First-principles data

At the PBEsol level, InSc2Zr [P4/mmm] (remark: without LO-TO splitting) shows a highest zone-center phonon of 213 cm⁻¹.

According to PBEsol+DMFT, Zr2VC2N [I4/mmm] has a largest lasting moment of a d shell in the paramagnet of 1.309 μB and a largest instantaneous moment of a d shell of 1.998 μB.